Calculated properties

Crystal	Symmetry	Case	Method	Remark	Result
Sn3Si2	Imm2	+1% uniaxial strain along [010]	DFT-LDA	-	electronic DOS in a window of about ±0.2 eV centered on the Fermi energy 0.073 states/eV per atom
InGaS2	I4/mcm	on the lattice of InAlS2	SCAN+rVV10	-	electronic DOS in a window of about ±0.2 eV centered on the Fermi energy 0.046 states/eV per atom
La2AsBi	R-3m	-	r²SCAN	-	electronic DOS in a window of about ±0.2 eV centered on the Fermi energy 0.091 states/eV per atom
Hf2CrMn3	R-3m	+0.75% uniaxial strain along [1-100]	r²SCAN+rVV10	doubtful	electronic DOS in a window of about ±0.2 eV centered on the Fermi energy 0.625 states/eV per atom; spin polarization around the Fermi energy 1.52 %; highest spin magnetic moment among all atomic sites 2.775 Bohr magnetons